Cu3 Hg2 Pd1 (space group P-3m1, #164) by HSE -> volume 15.3 Å³ per atom